Simulation summary

formula & space group & system & method & remark & result \\
\hline
alpha-quartz SiO$_2$ & P3$_2$21 & point defect Cr$_\text{Si}$, spin-polarized, total moment 2 μB at charge state 0 and 3 μB at charge state -1 & DD-r2SCAN & from an extrapolated curve; such barriers missed their lab check, and real ones can be far lower & classical electron trapping barrier from configuration-coordinate potential energy curves, defect charge 0 before capture 1.41 eV \\
wurtzite AlN with La on 16.7% of the cation sites & - & (0001) film at +2% biaxial strain, one quasi-random Al40La8N48 cell, single domain & r2SCAN meta-GGA & not checked against measurements & piezoelectric tensor element e33 1.44 C m⁻²; piezoelectric tensor element e31 -0.45 C m⁻²; piezoelectric tensor element e15 -0.41 C m⁻²; substrate-clamped piezoelectric coefficient (e$_{31}$,f) -0.96 C m⁻² \\
reaction Ru(hfac)2* → Ru(hfac)* + hfac* on Ru(0001) & - & hfac: hexafluoroacetylacetonate & harmonic transition-state theory on rev-vdW-DF2 & this method missed its lab check on barriers & lg(k$_{fwd}$/s⁻¹) at 200 °C 3.5; lg(k$_{fwd}$/s⁻¹) at 300 °C 5.4; lg(k$_{fwd}$/s⁻¹) at 400 °C 6.7; log10 of the reverse rate constant in s⁻¹ at 300 °C, per site at unit coverages 8.0 \\
isolated neutral Rh–Lu atom pair & - & lowest electronic state found, relative to the separated-atom limit & scalar-relativistic LDA & not checked against measurements & interatomic potential energy U(r) at r = 1.4 Å 21.33 eV; interatomic potential energy U(r) at r = 1.5 Å 9.501 eV; interatomic potential energy U(r) at r = 1.6 Å 2.246 eV; interatomic potential energy U(r) at r = 1.8 Å -4.625 eV; interatomic potential energy U(r) at r = 2 Å -6.634 eV \\
OH-covered a-InGaZnO$_4$ with 6.9 OH nm⁻² & - & reaction O-Ta(NtBu)(NEt2)2* + H2O → O-Ta(NtBu)(NEt2)(OH)* + HNEt2 (co-reactant's ligand exchange; following O-H* + Ta(NtBu)(NEt2)3 → O-Ta(NtBu)(NEt2)2* + HNEt2; the grafted Ta is bonded to two O of the surface), 1.16 nm² slab cell & RPBE//r2SCAN+rVV10 & r2SCAN+rVV10 missed its lab check on barriers; a higher saddle may lie on the way; one patch of a glass that a learned potential made; the reference surface relaxed to a lower form & activation barrier from the adsorbed state 0.75 eV; E$_{TS}$ relative to separated reactants 0.45 eV; activation energy of the reverse reaction starting from the adsorbed products 0.69 eV \\
CH$_3$CCH on Si-terminated Mo$_5$Si$_3$(110) & - & - & RPBE//rev-vdW-DF2 & the same calculation in rev-vdW-DF2 missed its lab check on binding energies & harmonic Gibbs free energy of adsorption at 10 Pa and 200 °C -0.43 eV; harmonic Gibbs free energy of adsorption at 10 Pa and 300 °C -0.15 eV; harmonic Gibbs free energy of adsorption at 10 Pa and 400 °C 0.12 eV \\
LaAg$_2$Si$_2$ & I4/mmm & crystal structure from r2SCAN & PBEsol + Boltzmann transport with a constant relaxation time & the same calculation in r2SCAN missed its lab check on Hall coefficients for a constant mean free path & ordinary Hall coefficient for B ∥ a and ω$_{cτ}$ ≪ 1 at 295 K (R$_H$ < 0 for electrons) 2.28 ×10⁻¹⁰ m³/C; normal Hall coefficient at 295 K in a weak magnetic field parallel to c (negative for n-type conduction) 0.406 ×10⁻¹⁰ m³/C; ordinary Hall effect (OHE) coefficient averaged over orientations at 295 K (weak field, negative for electrons) 1.66 ×10⁻¹⁰ m³/C \\
cleavage of the Si–N bond by HF in water for the Si(NH$_2$)$_3$-NHSi(CH$_3$)$_3$ cluster model of SiCN & - & 3 additional explicit water molecules, 1 M etchant, associative mechanism & ωB97M-V/C-PCM//B3LYP-D4 & this method missed its lab check & ΔG‡ of TS4 (Si–N bond scission) measured from the separated reactants at 25 °C -2.3 kJ/mol; G(product complex) − G(separated reactants) at 25 °C -66.2 kJ/mol \\